## O vacancy near the interface of HfO2/SiO2 on Si(001) (model 2), interface 3, second contact of SiO2 with HfO2, 1.0 Å into a-SiO2, site coordinated by 2 Si
DFT-HSE06 results
remark: one site in one model; one charge is only metastable; not converged with the cell's size; this method missed its lab check
transition level above valence band of Si (+2/0): -0.15 eV
transition level below conduction band of Si (+2/0): 1.28 eV
transition level above valence band of amorphous HfO2 (+2/0): 2.59 eV
transition level below conduction band of amorphous HfO2 (+2/0): 2.96 eV
transition level above valence band of amorphous SiO2 (+2/0): 3.45 eV
transition level below conduction band of amorphous SiO2 (+2/0): 4.02 eV